Simulation summary

At the r2SCAN with spin-orbit coupling level, AuSnAs (Cc, #9) shows an electronic band gap Eg at the r²SCAN+SOC level of 0.13 eV.
According to r2SCAN with spin-orbit coupling, NaCaBi (Pnma) has an electronic band gap Eg at the r²SCAN+SOC level of 0.74 eV.
According to r2SCAN with spin-orbit coupling, PbInSeI (P63mc) has an electronic band gap Eg at the r²SCAN+SOC level of 0.28 eV.
At the r2SCAN with spin-orbit coupling level, Ba2PtCl2 (P-3m1, #164) shows an electronic band gap Eg at the r²SCAN+SOC level of 2.09 eV.